{"formula": "Mn_Al at the Σ5 (210)[001] STGB in L1₂ Al3Sc", "case": "Γ = 1/1.12 atoms/nm²", "xc": "RPBE", "remark": "not checked against measurements", "segregation energy from a substitutional site in bulk Al3Sc (negative if bound) (most stable site) [eV]": -0.59}